First-principles data

AlNiRu in P3m1 | PBEsol | volume 12.9 Å^3/atom
InGeTe3 in R-3, -4.5% biaxial strain in the (0001) plane | rev-vdW-DF2 | volume 29.9 Å^3/atom
RhIrFe6Ti8 in I4/mmm | r2SCAN (remark: doubtful) | volume 13.6 Å^3/atom
MnNi7 in Fm-3m, at 8 GPa | HSEsol | volume 10.4 Å^3/atom